Simulation summary

Within DFT (PBEsol), Al on N's site in a stack of amorphous HfO2 between TiN(001) electrodes (2.6 Å from the electrode's outer plane at interface 1, at a site bonded to 5 Ti, 8.6×10¹³ per cm²) (remark: one site in one model; the defect moves or rebonds away from this site; includes a wider rearrangement of the stack; only its sign was checked against measurements) is found to have a shift of the electron barrier (positive if the effective work function rises) of -0.09 eV.